First-principles data

Calculations on WPdPt6 in P4/mmm with r²SCAN yield an EFG V_zz (W) of -1.14 ×10²¹ V/m².
Calculations on orthorhombic Y₂PtGe₃ in Fmmm, No. 69 with r²SCAN yield an EFG V_zz (Pt) of 9.09 ×10²¹ V/m² and a quadrupole asymmetry parameter for platinum of 0.03.